Computed values

- low-density a-InGaZnO$_4$ (ρ = 5.24 g/cm³), Zn atom (neighbours O at 1.95, 1.95, 2.01 and 2.01 Å; nearest metal Zn at 2.96 Å; 4.18 Å from the defect) at interstitial H (charge 0; as H on metal; nearest metals Zn at 1.8 Å, Ga at 3.1 Å, Zn at 3.2 Å, In at 3.2 Å and In at 3.3 Å): HSE06 on r2SCAN geometries (remark: a learned potential made the glass; the isotropic part lacks core polarization; this form is never the stable one in HSE06) contact hyperfine coupling to the Zn-67 nucleus 2.8 MHz, ⁶⁷Zn hyperfine tensor eigenvalue closest to zero 1.4 MHz, ⁶⁷Zn hyperfine principal value (intermediate in magnitude) 1.4 MHz, largest-magnitude ⁶⁷Zn A-tensor principal component 5.7 MHz
- amorphous Ga-Zn oxide (Ga:Zn = 1:5), Zn atom (neighbours O at 1.92, 1.98 and 1.99 Å; nearest metal Zn at 2.70 Å; 1.83 Å from the defect) at an O vacancy (charge +1; the missing O was bonded to 1 Ga and 2 Zn; nearest metals Ga at 1.8 Å, Zn at 1.8 Å, Zn at 1.8 Å, Zn at 3.1 Å and Zn at 3.4 Å): LAK on r2SCAN geometries (remark: not checked against measurements; a learned potential made the glass; the isotropic part lacks core polarization; this form is never the stable one in HSE06) contact hyperfine coupling to the Zn-67 nucleus 39.1 MHz, ⁶⁷Zn hyperfine tensor eigenvalue closest to zero 33.4 MHz, ⁶⁷Zn hyperfine principal value (intermediate in magnitude) 39.7 MHz, largest-magnitude ⁶⁷Zn A-tensor principal component 44.1 MHz
- amorphous mixed oxide of indium, gallium and zinc in the atomic proportions 1:1:4, Zn atom (neighbours O at 2.02, 2.02, 2.02 and 2.02 Å; nearest metal Zn at 2.83 Å; 4.18 Å from the defect) at interstitial H (charge 0; as H on metal; nearest metals Zn at 1.8 Å, Zn at 1.9 Å, Zn at 2.9 Å, Zn at 2.9 Å and Ga at 3.2 Å): HSE06 on r2SCAN geometries (remark: a learned potential made the glass; the isotropic part lacks core polarization; this form is never the stable one in HSE06) contact hyperfine coupling to the Zn-67 nucleus -4.8 MHz, ⁶⁷Zn hyperfine tensor eigenvalue closest to zero -4.5 MHz, ⁶⁷Zn hyperfine principal value (intermediate in magnitude) -4.8 MHz, largest-magnitude ⁶⁷Zn A-tensor principal component -5.3 MHz
- amorphous gallium zinc oxide with an atomic Ga:Zn ratio of 1:1, Zn atom (neighbours O at 1.94, 1.98, 2.06 and 2.10 Å; nearest metal Zn at 2.60 Å; 4.74 Å from the defect) at an O vacancy (charge +1; the missing O was bonded to 1 Ga and 2 Zn; nearest metals Ga at 1.8 Å, Zn at 2.1 Å, Zn at 2.2 Å, Ga at 2.9 Å and Ga at 3.3 Å): HSE06 on r2SCAN geometries (remark: not checked against measurements; a learned potential made the glass; the isotropic part lacks core polarization; this form is never the stable one in HSE06) contact hyperfine coupling to the Zn-67 nucleus 8.0 MHz, ⁶⁷Zn hyperfine tensor eigenvalue closest to zero 7.6 MHz, ⁶⁷Zn hyperfine principal value (intermediate in magnitude) 7.8 MHz, largest-magnitude ⁶⁷Zn A-tensor principal component 8.6 MHz
- amorphous mixed oxide of indium, gallium and zinc in the atomic proportions 1:3:2, Zn atom (neighbours O at 1.95, 1.97, 1.99 and 2.10 Å; nearest metal Zn at 3.11 Å; 4.13 Å from the defect) at interstitial H (charge 0; as H on metal; nearest metals Zn at 1.8 Å, Ga at 2.4 Å, Ga at 2.6 Å, Ga at 3.1 Å and Ga at 3.3 Å): HSE06 on r2SCAN geometries (remark: a learned potential made the glass; the isotropic part lacks core polarization; this form is never the stable one in HSE06) contact hyperfine coupling to the Zn-67 nucleus 0.1 MHz, ⁶⁷Zn hyperfine tensor eigenvalue closest to zero -0.2 MHz, ⁶⁷Zn hyperfine principal value (intermediate in magnitude) -0.8 MHz, largest-magnitude ⁶⁷Zn A-tensor principal component 1.2 MHz
- amorphous Ga-Zn oxide (Ga:Zn = 1:2), Zn atom (neighbours O at 2.04, 2.05, 2.07, 2.19 and 2.20 Å; nearest metal Ga at 2.84 Å; 4.2 Å from the defect) at an O vacancy (charge +1; the missing O was bonded to 2 Ga and 2 Zn; nearest metals Zn at 1.7 Å, Ga at 1.8 Å, Ga at 2.2 Å, Zn at 2.9 Å and Ga at 3.6 Å): HSE06 on r2SCAN geometries (remark: not checked against measurements; a learned potential made the glass; the isotropic part lacks core polarization; this form is never the stable one in HSE06) contact hyperfine coupling to the Zn-67 nucleus 12.6 MHz, ⁶⁷Zn hyperfine tensor eigenvalue closest to zero 12.4 MHz, ⁶⁷Zn hyperfine principal value (intermediate in magnitude) 12.4 MHz, largest-magnitude ⁶⁷Zn A-tensor principal component 12.9 MHz
- amorphous mixed oxide of indium, gallium and zinc in the atomic proportions 1:3:6, Zn atom (neighbours O at 1.90, 1.96 and 1.99 Å; nearest metal Zn at 2.64 Å; 1.96 Å from the defect) at an O vacancy (charge +1; the missing O was bonded to 4 Zn; nearest metals Zn at 1.9 Å, Zn at 2.0 Å, Zn at 2.8 Å, Zn at 2.9 Å and Zn at 3.2 Å): LAK on r2SCAN geometries (remark: not checked against measurements; a learned potential made the glass; the isotropic part lacks core polarization; this form is never the stable one in HSE06) contact hyperfine coupling to the Zn-67 nucleus 235 MHz, ⁶⁷Zn hyperfine tensor eigenvalue closest to zero 224 MHz, ⁶⁷Zn hyperfine principal value (intermediate in magnitude) 228 MHz, largest-magnitude ⁶⁷Zn A-tensor principal component 254 MHz
- amorphous gallium zinc oxide with an atomic Ga:Zn ratio of 2:1, Zn atom (neighbours O at 1.96, 1.99, 2.00, 2.08 and 2.19 Å; nearest metal Ga at 2.79 Å; 4.41 Å from the defect) at interstitial H (charge 0; as H on metal; nearest metals Zn at 1.7 Å, Zn at 1.8 Å, Zn at 2.1 Å, Ga at 3.3 Å and Ga at 3.5 Å): r2SCAN meta-GGA (remark: a learned potential made the glass; the isotropic part lacks core polarization; this form is never the stable one in HSE06) contact hyperfine coupling to the Zn-67 nucleus -24.0 MHz, ⁶⁷Zn hyperfine tensor eigenvalue closest to zero -17.9 MHz, ⁶⁷Zn hyperfine principal value (intermediate in magnitude) -19.7 MHz, largest-magnitude ⁶⁷Zn A-tensor principal component -34.4 MHz
- amorphous In-Ga-Zn oxide (In:Ga:Zn = 1:2:1), Zn atom (neighbours O at 1.99, 2.02, 2.07, 2.10 and 2.21 Å; nearest metal Ga at 2.88 Å; 4.77 Å from the defect) at an O vacancy (charge +1; the missing O was bonded to 1 In, 1 Ga and 1 Zn; nearest metals Ga at 1.9 Å, Zn at 2.0 Å, In at 2.9 Å, Ga at 3.1 Å and Ga at 3.2 Å): r2SCAN meta-GGA (remark: not checked against measurements; a learned potential made the glass; the isotropic part lacks core polarization; this form is never the stable one in HSE06) contact hyperfine coupling to the Zn-67 nucleus 6.5 MHz, ⁶⁷Zn hyperfine tensor eigenvalue closest to zero 5.7 MHz, ⁶⁷Zn hyperfine principal value (intermediate in magnitude) 5.9 MHz, largest-magnitude ⁶⁷Zn A-tensor principal component 7.8 MHz
- amorphous mixed oxide of indium, gallium and zinc in the atomic proportions 3:1:2, Zn atom (neighbours O at 1.98, 2.00, 2.01 and 2.06 Å; H at 1.84 Å; nearest metal In at 2.91 Å; 1.84 Å from the defect) at interstitial H (charge 0; as H on metal; nearest metals Zn at 1.8 Å, In at 2.3 Å, In at 2.8 Å, Zn at 3.0 Å and Ga at 3.1 Å): HSE06 on r2SCAN geometries (remark: a learned potential made the glass; the structure isn't a minimum in HSE06; the isotropic part lacks core polarization; this form is never the stable one in HSE06) contact hyperfine coupling to the Zn-67 nucleus -41.6 MHz, ⁶⁷Zn hyperfine tensor eigenvalue closest to zero -30.6 MHz, ⁶⁷Zn hyperfine principal value (intermediate in magnitude) -44.1 MHz, largest-magnitude ⁶⁷Zn A-tensor principal component -50.2 MHz
- amorphous mixed oxide of indium, gallium and zinc in the atomic proportions 5:1:6, Zn atom (neighbours O at 1.96, 1.99, 2.08 and 2.17 Å; H at 1.68 Å; nearest metal In at 2.96 Å; 1.68 Å from the defect) at interstitial H (charge 0; as H on metal; nearest metals Zn at 1.7 Å, Zn at 2.0 Å, Zn at 2.5 Å, In at 2.6 Å and Zn at 3.0 Å): r2SCAN meta-GGA (remark: a learned potential made the glass; the structure isn't a minimum in HSE06; the isotropic part lacks core polarization; this form is never the stable one in HSE06) contact hyperfine coupling to the Zn-67 nucleus -39.1 MHz, ⁶⁷Zn hyperfine tensor eigenvalue closest to zero -20.4 MHz, ⁶⁷Zn hyperfine principal value (intermediate in magnitude) -44.8 MHz, largest-magnitude ⁶⁷Zn A-tensor principal component -52.1 MHz
- amorphous indium zinc oxide with an atomic In:Zn ratio of 1:3, Zn atom (neighbours O at 1.91, 1.92 and 2.00 Å; nearest metal Zn at 3.00 Å; 2.01 Å from the defect) at an O vacancy (charge +1; the missing O was bonded to 1 In and 3 Zn; nearest metals Zn at 1.9 Å, Zn at 2.0 Å, Zn at 2.4 Å, In at 2.6 Å and Zn at 3.1 Å): r2SCAN meta-GGA (remark: not checked against measurements; a learned potential made the glass; it may ionize in a larger cell; the isotropic part lacks core polarization; this form is never the stable one in HSE06) contact hyperfine coupling to the Zn-67 nucleus 128 MHz, ⁶⁷Zn hyperfine tensor eigenvalue closest to zero 121 MHz, ⁶⁷Zn hyperfine principal value (intermediate in magnitude) 124 MHz, largest-magnitude ⁶⁷Zn A-tensor principal component 141 MHz